compound & space group & method & density ρ [g/cm3] & average nearest-neighbor distance ⟨dNN⟩ [Å] & a-axis lattice constant [Å] & b lattice parameter [Å] & c [Å] & ⟨d⟩ from the Pb site to its 4 NNs [Å] \\
\hline
Pb2GeSi5 & Cmm2 & r2SCAN & 5.276 & 2.467 & 8.160 & 8.195 & 5.907 & 2.637 \\